Al2AsIn6P6Sb [Cm, monoclinic]; HSE06@PBE; theoretical energy gap 1.25 eV